Calculated properties

Within HSE06 + SOC, the Al impurity with 2 titanium and 6 silicon neighbours in a cavity of the amorphous Ti0.50Si0.50 overlayer contacting the Si substrate (site 1 of wide sample 3) is found to have a segregation energy relative to the bulk of -0.665 eV and an electron SBH shift of 0.00229 eV. Within HSE06 + SOC, B in a void of the film (site 1, with 3 Ti and 5 Ge as neighbours) at a contact of amorphous Ti0.50Ge0.50 on Ge, sample 2 is found to have a segregation energy relative to the bulk of -0.0246 eV and an electron SBH shift of 0.0689 eV. the sulfur dopant replacing silicon at film site 5, next to 6 Ti and 2 Si atoms, in sample 6 of an amorphous Ti0.50Si0.50 contact to silicon was studied in PET-MAD (a learned potential, unrelaxed), where its segregation energy relative to the bulk equals -1.60 eV. As_Si at the a-Zr0.50Si0.50/Si contact (plane 3, site 1, 4 Si neighbours, sample 3) was studied in PET-MAD (a learned potential, unrelaxed), where its segregation energy relative to the bulk equals -0.099 eV. Within PET-MAD (a learned potential, unrelaxed), interstitial As in the amorphous film of an a-Ti0.33Si0.67/Si contact (site 1, 1 Ti and 6 Si neighbors, sample 2) is found to have a segregation energy relative to the bulk of 0.972 eV. Within r2SCAN (VASP, relaxed), In substituting for Ge in plane 4 (site 3, 3 Ge and 1 Si neighbors) at the a-Ti0.50(Si,Ge)0.50/Si0.5Ge0.5 interface, sample 3 is found to have a segregation energy relative to the bulk of -0.0557 eV, an electron SBH shift of 0.438 eV and a ΔV (doped − undoped) of 0.276 Å³. the amorphous Ti0.50(Si,Ge)0.50 contact to Si0.5Ge0.5 with Si replaced by As at film site 7 (neighbouring atoms 7 Ti, 2 Ge and 1 Si, wide sample 3) was studied in r2SCAN (VASP, relaxed), where its segregation energy relative to the bulk equals -1.08 eV, its electron SBH shift equals -0.0107 eV and its ΔV (doped − undoped) equals 5.44 Å³. Within r2SCAN (VASP, relaxed, spin orbit: False), a substitutional indium impurity at the amorphous-Ti0.50Si0.50-on-Si contact (sample 11, atomic plane 4, Si site 4, first shell of 1 Ti and 4 Si) is found to have a segregation energy relative to the bulk of -1.04 eV, an electron SBH shift of 0.358 eV and a ΔV (doped − undoped) of 2.00 Å³.